Computed values

HISS + transition-state theory with r2SCAN prefactors gives (H2)_i in a-InGaZnO4 (3 K/ps quench) (average over sites adjacent to voids) (remark: a learned potential made the glass; not checked against measurements) a log10 of the lowest-barrier hop rate per second for H2 migration, charge 0, at 100 °C of -0.1, a log10 of the lowest-barrier hop rate per second for H2 migration, charge 0, at 250 °C of 3.4 and a log10 of the lowest-barrier hop rate per second for H2 migration, charge 0, at 400 °C of 5.4.
r2SCAN+rVV10 gives GaMe3 adsorbed on fluorinated monoclinic HfO2(001), with 7.6 bridging F per nm² (molecular adsorbate, areal density 0.95 nm⁻²) (remark: one of several forms of this termination; the surface is metastable, as it has a lower form) a shortest bond from adsorbate C to surface Hf of 2.51 Å, a shortest bond from adsorbate Ga to surface O of 2.02 Å and a largest change in Ga-C bond length on adsorption of 0.156 Å.
HSE06 hybrid DFT gives an O vacancy with added NH near the a-HfO2/a-InGaZn4O7 interface (a-InGaZn4O7 side of interface 1, d = 0.6 Å) (remark: one site in one model; a metastable level; the passivant doesn't stay bonded at the defect; this method missed its lab check) a +2/+1 CTL referenced to the VBM of amorphous InGaZn4O7 of 1.39 eV.
transition-state theory on HSE06-D3(BJ)//r2SCAN+rVV10 predicts that the etch step (*Si)3SiF + H2O(g) → (*Si)3Si(OH) + HF(g) (H2O replacing F) on Si(111) with a single fluorine atom chemisorbed on each first-layer silicon atom (A_cell = 1.15 nm²) (remark: r2SCAN+rVV10 missed its lab check on barriers) has a log₁₀[r(1 Torr, 25 °C)/s⁻¹] for reaction from the gas phase (r per free site) of -10.5, a log₁₀[r(1 Torr, 250 °C)/s⁻¹] for reaction from the gas phase (r per free site) of -5.2, a log₁₀[r(1 Torr, 600 °C)/s⁻¹] for reaction from the gas phase (r per free site) of -2.2 and a log base 10 of the per-second reaction rate constant of the adsorbed species at 25 °C of -3.0.
r2SCAN ΔSCF on HSE06 geometries predicts that a Ga atom (bonded to 5 O at 1.83 to 2.17 Å; 6.5 Å into the amorphous InGaZnO4 from the interface) in a stack of amorphous SiO2 on an amorphous InGaZnO4 substrate (remark: atoms' shifts narrowly missed their lab check; one small model of the interface) has a Ga 2p core-electron binding energy shift (ΔCEBE), with the a-InGaZnO4 interior average set to zero of -0.21 eV.
transition-state theory on rev-vdW-DF2//r2SCAN+rVV10 gives SiCl4 adsorbed on amorphous SiO2 with 4.1 OH per 100 Å² of surface (1.45 nm² supercell, gas pressure 10 Pa) (remark: not checked against measurements; one patch of a glass that a learned potential made; the reference surface relaxed to a lower form; the slab has a lower form) a log10(equilibrium coverage) of the molecularly adsorbed species at 250 °C, as a fraction of sites and with reactions neglected of -7.3.
DD-RSH-CAM predicts that In-site Fe (FeIn) in InAl7N8 [Cm, no. 8] (alloy with ordered site occupancies) (remark: this method missed its lab check) has a max. stable charge state q of 1 e and a lower end of the stable charge-state range of -1 e.
optB88-vdW//rev-vdW-DF2 gives Al(CH3)2* + ScBr3* → Al(CH3)2Br* + ScBr2* on Al3Sc(111) (Al/Sc termination) (remark: the same calculation in rev-vdW-DF2 missed its lab check; the saddle is only one stage's, and another may be higher; a lower path, on which other bonds change too, may exist; DFT didn't follow the whole path) an activation energy relative to the separately adsorbed reactants of 1.11 eV.